Calculated properties

orthorhombic InZr₄Hf [Cmmm] / PET-MAD-S 1.6 (machine-learned potential) / Hill-averaged shear modulus G_H: 32.29 GPa / VRH Young's modulus: 86.21 GPa / Poisson's ratio (Voigt–Reuss–Hill average): 0.335 / longitudinal sound velocity v_l (polycrystalline): 4.017 km s⁻¹ / polycrystalline shear wave velocity: 2.001 km s⁻¹ / Debye temperature from elastic constants: 236.5 K
orthorhombic Ir₄Sc₃HfCa₂ [C222] / MACE-MPA-0 (machine-learned potential) / Hill-averaged shear modulus G_H: 22.77 GPa / VRH Young's modulus: 62.84 GPa / Poisson's ratio (Voigt–Reuss–Hill average): 0.380 / longitudinal sound velocity v_l (polycrystalline): 3.659 km s⁻¹ / polycrystalline shear wave velocity: 1.610 km s⁻¹ / Debye temperature from elastic constants: 193.2 K
tetragonal Rh₈Zr [I4/mmm] / PET-OMat-S (machine-learned potential) / Hill-averaged shear modulus G_H: 110.1 GPa / VRH Young's modulus: 283.3 GPa / C11: 390.6 GPa / C12: 101.7 GPa / C13: 171.6 GPa / C33: 318.5 GPa
monoclinic Bi₄SeSTe₄ [Pm] / PET-OMAD-S+D3(BJ) (machine-learned potential) / Hill-averaged shear modulus G_H: 22.66 GPa / VRH Young's modulus: 57.81 GPa / Poisson's ratio (Voigt–Reuss–Hill average): 0.276
FeZnPb2O6 [R3] / PET-OMat-S (machine-learned potential) / Hill-averaged shear modulus G_H: 49.57 GPa / VRH Young's modulus: 130.9 GPa / C11: 208.7 GPa / C12: 104.1 GPa / C13: 77.15 GPa / C33: 171.4 GPa
rhombohedral Hg₃MgSTe₃ [R3m] / PET-OMat-S (machine-learned potential) / Hill-averaged shear modulus G_H: 12.65 GPa / VRH Young's modulus: 33.97 GPa / C11: 56.83 GPa / C12: 27.10 GPa / C13: 23.41 GPa / C33: 61.93 GPa
tetragonal MoZr₂Ca [P4/mmm] / PET-OMat-S (machine-learned potential) / Hill-averaged shear modulus G_H: 20.03 GPa / VRH Young's modulus: 53.68 GPa / C11: 127.1 GPa / C12: 32.64 GPa / C13: 36.68 GPa / C33: 62.40 GPa
rock-salt HfN [Fm3̄m] / MACE-MPA-0 (machine-learned potential) / Hill-averaged shear modulus G_H: 128.6 GPa / VRH Young's modulus: 335.1 GPa / structural energy difference relative to the P63/mmc form: -34.75 meV atom⁻¹ / Poisson's ratio (Voigt–Reuss–Hill average): 0.303 / longitudinal sound velocity v_l (polycrystalline): 5.758 km s⁻¹ / polycrystalline shear wave velocity: 3.061 km s⁻¹; vs experimental value: shear modulus = 202 GPa (cubic), Young's modulus = 464 GPa (NaCl type), Poisson's ratio = 0.25 (cubic)
C6H5ClN2 [P-1] / r2SCAN+D3(BJ) / Hill-averaged shear modulus G_H: 4.40 GPa / VRH Young's modulus: 11.91 GPa / Poisson's ratio (Voigt–Reuss–Hill average): 0.354
monoclinic ordered Zr₀.₅Ti₀.₅Ag₄ [C2/m] / EAM (force field) / Hill-averaged shear modulus G_H: 25.41 GPa / VRH Young's modulus: 69.96 GPa / Poisson's ratio (Voigt–Reuss–Hill average): 0.376 / longitudinal sound velocity v_l (polycrystalline): 3.700 km s⁻¹ / polycrystalline shear wave velocity: 1.647 km s⁻¹ / Debye temperature from elastic constants: 212.1 K
In4Al2P3As3 [P3m1] / PET-OMAD-S (machine-learned potential) / Hill-averaged shear modulus G_H: 29.50 GPa / VRH Young's modulus: 76.62 GPa / C11: 108.9 GPa / C12: 44.13 GPa / C13: 36.35 GPa / C33: 119.0 GPa
rhombohedral Zn₂Hg₂CdSe₅ [R3m] / PBEsol / Hill-averaged shear modulus G_H: 17.82 GPa / VRH Young's modulus: 48.24 GPa / C11: 76.42 GPa / C12: 42.91 GPa / C13: 39.53 GPa / C33: 100.5 GPa
Tl4Se5Te [I4/m] / SevenNet-l3i5 (machine-learned potential) / Hill-averaged shear modulus G_H: 11.99 GPa / VRH Young's modulus: 31.36 GPa / C11: 48.42 GPa / C12: 14.78 GPa / C13: 14.36 GPa / C33: 62.29 GPa
rhombohedral InLaH₆ [R3̄m] / MACE-MPA-0 (machine-learned potential) (remark: doubtful: the cell is unstable against strain in DFT) / Hill-averaged shear modulus G_H: 27.81 GPa / VRH Young's modulus: 71.78 GPa / C11: 115.5 GPa / C12: 33.43 GPa / C13: 31.10 GPa / C33: 94.60 GPa
trigonal In₃Co₄Y₂ [P3̄m1] / PET-OMat-S (machine-learned potential) / Hill-averaged shear modulus G_H: 28.72 GPa / VRH Young's modulus: 78.02 GPa / C11: 163.6 GPa / C12: 72.31 GPa / C13: 48.37 GPa / C33: 161.8 GPa
rhombohedral SiAs [R3m], using the SiP cell parameters / r2SCAN+D3(BJ) / Hill-averaged shear modulus G_H: 37.70 GPa / VRH Young's modulus: 95.07 GPa / C11: 205.6 GPa / C12: 53.97 GPa / C13: 24.65 GPa
hexagonal CuLaO₂ [P6₃/mmc] / SevenNet-0 (machine-learned potential) / Hill-averaged shear modulus G_H: 23.76 GPa / VRH Young's modulus: 65.91 GPa / C11: 139.3 GPa / C12: 67.42 GPa / C13: 71.19 GPa / C33: 182.2 GPa
MnBPb [P21/m] / PET-OMat-S (machine-learned potential) / Hill-averaged shear modulus G_H: 16.71 GPa / VRH Young's modulus: 45.05 GPa / Poisson's ratio (Voigt–Reuss–Hill average): 0.348 / longitudinal sound velocity v_l (polycrystalline): 2.825 km s⁻¹ / polycrystalline shear wave velocity: 1.364 km s⁻¹ / Debye temperature from elastic constants: 178.2 K
TaTiW2 [Pm-3m] / PET-OMat-S (machine-learned potential) / Hill-averaged shear modulus G_H: 34.71 GPa / VRH Young's modulus: 98.46 GPa / frequency of the highest optical mode at Γ in the computed cell: 256.2 cm-1 / total energy with respect to the Fm3̄m-ordered phase: 7.105 meV atom⁻¹ / Poisson's ratio (Voigt–Reuss–Hill average): 0.418 / longitudinal sound velocity v_l (polycrystalline): 4.074 km s⁻¹
wurtzite MgS / r2SCAN / Hill-averaged shear modulus G_H: 21.07 GPa / VRH Young's modulus: 56.69 GPa / C11: 91.97 GPa / C12: 50.92 GPa / C13: 43.50 GPa
LiNbRuSi [F-43m] / PET-OMat-S+D3(BJ) (machine-learned potential) / Hill-averaged shear modulus G_H: 103.5 GPa / VRH Young's modulus: 263.1 GPa / C11: 282.5 GPa / C12: 145.9 GPa / C44: 136.8 GPa / Poisson's ratio (Voigt–Reuss–Hill average): 0.271
hexagonal BiSeBr [P6₃mc] / PET-OMAD-S+D3(BJ) (machine-learned potential) / Hill-averaged shear modulus G_H: 14.86 GPa / VRH Young's modulus: 38.34 GPa / C11: 53.35 GPa / C12: 23.99 GPa / C13: 19.96 GPa / C33: 41.93 GPa
tetragonal AuFe₂Y₃ [P4/mmm] / PET-OMat-S (machine-learned potential) / Hill-averaged shear modulus G_H: 29.57 GPa / VRH Young's modulus: 78.03 GPa / C11: 107.8 GPa / C12: 51.07 GPa / C13: 53.27 GPa / C33: 118.8 GPa
monoclinic Zr₂In₂Se₃S₃ [Pm] / MACE-MPA-0 (machine-learned potential) / Hill-averaged shear modulus G_H: 13.92 GPa / VRH Young's modulus: 35.91 GPa / Poisson's ratio (Voigt–Reuss–Hill average): 0.289 / longitudinal sound velocity v_l (polycrystalline): 3.041 km s⁻¹ / polycrystalline shear wave velocity: 1.655 km s⁻¹ / Debye temperature from elastic constants: 189.7 K
tetragonal Ga₂NiCo₂PtFe₂ [P4̄m2] / SevenNet-l3i5 (machine-learned potential) / Hill-averaged shear modulus G_H: 44.93 GPa / VRH Young's modulus: 123.9 GPa / C11: 208.7 GPa / C12: 126.5 GPa / C13: 169.4 GPa / C33: 225.4 GPa
orthorhombic Ti₃ScSi₂ [Fmm2] / PET-OMat-S (machine-learned potential) / Hill-averaged shear modulus G_H: 74.45 GPa / VRH Young's modulus: 184.3 GPa / Poisson's ratio (Voigt–Reuss–Hill average): 0.238 / longitudinal sound velocity v_l (polycrystalline): 7.279 km s⁻¹ / polycrystalline shear wave velocity: 4.269 km s⁻¹ / Debye temperature from elastic constants: 552.6 K
tetragonal Pb₂BeMgP₄ [I4̄] / PET-OMat-S (machine-learned potential) / Hill-averaged shear modulus G_H: 29.26 GPa / VRH Young's modulus: 74.83 GPa / C11: 78.89 GPa / C12: 43.83 GPa / C13: 43.47 GPa / C33: 88.56 GPa
La4GaSnGe4 [P4/m] / PET-OMat-S (machine-learned potential) / Hill-averaged shear modulus G_H: 25.07 GPa / VRH Young's modulus: 65.59 GPa / C11: 67.08 GPa / C12: 42.97 GPa / C13: 51.07 GPa / C33: 108.2 GPa
tetragonal AgLiSO₄ [I4̄] / PBEsol / Hill-averaged shear modulus G_H: 11.61 GPa / VRH Young's modulus: 32.28 GPa / C11: 65.12 GPa / C12: 37.10 GPa / C13: 44.94 GPa
RaSb2O6 [P-31m] / PET-MAD-S 1.6 (machine-learned potential) / Hill-averaged shear modulus G_H: 42.83 GPa / VRH Young's modulus: 110.4 GPa / C11: 189.0 GPa / C12: 87.86 GPa / C13: 52.06 GPa / C33: 91.99 GPa
Pb3SnS4 [Pm-3m] / PBEsol / Hill-averaged shear modulus G_H: 32.84 GPa / VRH Young's modulus: 83.36 GPa / C11: 149.6 GPa / C12: 15.52 GPa / C44: 19.46 GPa / Poisson's ratio (Voigt–Reuss–Hill average): 0.269
rhombohedral Sb₄Se₃ [R3̄m] / rev-vdW-DF2 / Hill-averaged shear modulus G_H: 23.19 GPa / VRH Young's modulus: 58.61 GPa / C11: 85.49 GPa / C12: 28.20 GPa / C13: 29.37 GPa / C33: 44.92 GPa